First-principles data

Within PET-OMat-S (machine-learned potential), a tantalum atom occupying a titanium lattice site (Ta_Ti) in Ni4Ti3 in R-3 (sublattice concentration 1/12) is found to have a substitution energy of 0.47 eV.